Computed values

The (Mg<sub>B</sub>–Si<sub>B</sub>) defect complex in boron nitride (F-43m) (lowest-energy structure taken separately for each charge) was studied in DD-r2SCAN (remark: not checked against measurements), where its relaxation volume (charge 0) equals 16.4 Å³, its slope of the formation energy with tensile biaxial strain in the (001) plane (charge 0, minimum over orientations) equals -672 meV/%, its slope of the formation energy with tensile biaxial strain in the (001) plane (charge 0, maximum over orientations) equals -637 meV/%, its slope of the formation energy with tensile strain under uniaxial stress along [110] (charge 0, minimum over orientations) equals -359 meV/% and its slope of the formation energy with tensile strain under uniaxial stress along [110] (charge 0, maximum over orientations) equals -307 meV/%.
Within HSE06 on r2SCAN geometries, the Ga vacancy at the Ga-core 90° Shockley partial in gallium antimonide (F-43m) (Burgers vector 1/6⟨112⟩, line along ⟨110⟩, glide plane (111), core structure: glide set, with the double-period reconstruction, one defect per 17.3 Å of line) (remark: the same calculation in r2SCAN missed its lab check in Si; an electronic state is unsure) is found to have a binding energy to the dislocation (positive if they attract, charge 0) of 1.49 eV.
Rh dissolved in titanium carbide (Fm-3m) (Δμ<sub>i</sub> ≤ 0 and vacancy E<sub>f</sub> ≥ 0 as the only bounds on the rich limits, no limits from other compounds) was studied in optB86b-vdW on r2SCAN geometries (remark: not checked against measurements), where its equilibrium activation energy of diffusion as an interstitial, from its most stable site (Ti-rich) equals 5.88 eV and its equilibrium activation energy of diffusion as an interstitial, from its most stable site (C-rich) equals 6.74 eV.
The band of the rock of CH3 bonded to Si (the higher in wavenumber of 2 such; 2 modes per cell) at the reacting site after the step SiMe3(NMe2) → SiMe3* + NMe2* on adsorbate-free hexagonal La<sub>2</sub>O<sub>3</sub>(0001) (computational cell 1.2 nm² in area) was studied in rev-vdW-DF2 (remark: such values missed their lab check in r2SCAN+rVV10; the product may have lower forms), where its harmonic wavenumber (intensity-weighted mean) equals 834 cm-1.
The (Ti<sub>In</sub>–O<sub>i</sub>) defect complex in bixbyite indium(III) oxide (charge +2, spin 1/2, on the In site with 6 O at a mean 2.19 Å, about C1 symmetry, nucleus: Ti with 7 O at 1.91 to 2.13 Å, part of the defect, 2.13 Å from the atom with the most spin) was studied in DD-PBE0 on HSE06 geometries (remark: not checked against measurements), where its quadrupole coupling eQVzz/h of ⁴⁷Ti equals 24.5 MHz.
free-standing TiO<sub>2</sub> in the rutile structure (P42/mnm, (110) slab, thickness = 6 cation layers) (2×1 cell, bare, 1 Zn on Ti sites and 1 O vacancy per 38 Å² cell, dopants in the outermost cation layer) was studied in one-shot HSE06 on r2SCAN+rVV10 orbitals and geometries (remark: not checked against measurements; one-shot gaps come out too wide in this compound; the k-mesh can miss a band edge), where its electron affinity (face near the dopants) equals 4.02 eV, its electron affinity (far face) equals 4.40 eV and its calculated band gap (counting any surface states) equals 3.7 eV.
A Ga atom (bonded to 5 O; 3.33 Å from the defect) at an O vacancy holding two H (charge 0; as two H on metals; the missing O was bonded to 3 Ga and 1 Zn; nearest metals Ga at 1.7 Å, Ga at 2.0 Å, Ga at 2.4 Å, Zn at 2.7 Å and Ga at 3.5 Å) in a-InGaZnO (In:Ga:Zn = 1:4:1) was studied in LAK on r2SCAN geometries (remark: such values missed their lab check; a learned potential made the glass), where its quadrupole coupling C_Q of ⁷¹Ga equals -20.2 MHz.
One impact of a neutral 50 eV Ar atom on fluorinated m-HfO<sub>2</sub>(-111) slab with F coverage of 18.3 nm⁻² (incidence angle 75° to the normal, impact parameters 1.62 Å (F, 0.6 Å above the top) and 1.93 Å (F, 1.8 Å above the top), 0 K, depth zero at the highest host atom, positive inward, negative outward) was studied in r2SCAN molecular dynamics (remark: one trajectory, not a mean), where its kinetic energy of the slab (at 154.1 fs) equals 6.01 eV and its kinetic energy of the slab (at 237.7 fs) equals 4.80 eV.
the protolytic elimination of HCl from SiHCl<sub>3</sub> + CH<sub>3</sub>SH to form SiHCl<sub>2</sub>SCH<sub>3</sub> in the gas phase was studied in PW6B95-D3(BJ)//ωB97X-D3(BJ) (remark: the same calculation in ωB97M-V missed its lab check on activation energies), where its activation enthalpy at 298 K (from separated reactants, singlet path) equals 105.5 kJ/mol.
Within GGA-PBEsol, randomly distributed substitutional Ta on Al sites in aluminum (Fm-3m) (12.0 for every 100 atomic sites of the perfect crystal) is found to have a shortest distance from Ta to the nearest Ta of 2.75 Å, a shortest distance from Ta to the nearest Al of 2.72 Å and a shortest distance from Al to the nearest Al of 2.69 Å.
Within HSE06 on r2SCAN geometries, substitutional Cu on the Si site at the 30° Shockley partial dislocation in silicon (Fd-3m) (Burgers vector 1/6⟨112⟩, line along ⟨110⟩, glide plane (111), core structure: glide set, with its core atoms paired along the line, one defect per 15.4 Å of line) (remark: not checked against measurements) is found to have a most stable charge state (at the core, Fermi level at mid-gap) of -1 e, a most stable charge state (in the bulk, Fermi level at mid-gap) of -1 e, a transition level above the bulk valence band (0/-1, at the core) of 0.38 eV, a transition level above the bulk valence band (+1/0, in the bulk) of 0.17 eV, a transition level above the bulk valence band (0/-1, in the bulk) of 0.45 eV and a transition level above the bulk valence band (-1/-2, in the bulk) of 0.97 eV.
Within r2SCAN+rVV10, Sc/V co-doped tetragonal HfO<sub>2</sub> (P42/nmc) with 3.12% Sc and 3.12% V on the cation sites (zero pressure, one Hf<sub>30</sub>ScVO<sub>64</sub> SQS) (remark: the cell is held, and may deform if free) is found to have an effective polar phonon frequency of 161 cm-1.